DFT results

* Al2AsSe4 (space group P4/nnc): r2SCAN+rVV10 shifted to the HSE06 gap refractive index at 589 nm (across c) 3.58, refractive index at 589 nm (along c) 2.77
* BaSrMgSbP (space group Cmc2_1): r2SCAN+rVV10 shifted to the HSE06 gap refractive index at 589 nm (along a) 3.11, refractive index at 589 nm (along b) 3.50, refractive index at 589 nm (along c) 3.55
* CaLaAgTeSe2 (space group Cmcm): r2SCAN+rVV10 shifted to the HSE06 gap refractive index at 589 nm (along a) 2.96, refractive index at 589 nm (along b) 2.99, refractive index at 589 nm (along c) 2.93
* CaHfO3 (calcium hafnate) (space group P4mm): r2SCAN shifted to the HSE06 gap refractive index at 589 nm (across c) 1.96, refractive index at 589 nm (along c) 1.95
* BiAsSe3 (space group R3m): r2SCAN shifted to the HSE06 gap with spin–orbit coupling refractive index at 589 nm (across c) 5.80, refractive index at 589 nm (along c) 6.23
* C15H11NO4 (space group P-1): r2SCAN+rVV10 shifted to the HSE06 gap refractive index at 589 nm (at 40° from b) 1.63, refractive index at 589 nm (at 37° from a) 1.94, refractive index at 589 nm (at 11° from c) 1.99
* Cu2CoSiS4 (space group Pmn21): r2SCAN shifted to the HSE06 gap refractive index at 589 nm (along a) 2.88, refractive index at 589 nm (along b) 3.07, refractive index at 589 nm (along c) 2.96
* BaVAs2O8 (space group P21/c): r2SCAN+U shifted to the HSE06 gap refractive index at 589 nm (at 12° from c) 1.79, refractive index at 589 nm (along b) 1.84, refractive index at 589 nm (at 37° from a) 1.85
* NaInGa2Cl8 (space group P-3): r2SCAN+rVV10 shifted to the HSE06 gap refractive index at 589 nm (across c) 1.83, refractive index at 589 nm (along c) 1.82
* Na2FeF6 (space group I4/mmm): r2SCAN+U shifted to the HSE06 gap refractive index at 589 nm (across c) 1.68, refractive index at 589 nm (along c) 1.88
* LiBa3Ru2O9 (space group Cmcm): r2SCAN shifted to the HSE06 gap refractive index at 589 nm (along a) 3.22, refractive index at 589 nm (along b) 2.93, refractive index at 589 nm (along c) 3.92
* Ca2TiSnSi2O10 (space group P-1): r2SCAN shifted to the HSE06 gap refractive index at 589 nm (at 36° from b) 1.81, refractive index at 589 nm (at 15° from a) 1.84, refractive index at 589 nm (at 28° from c) 1.91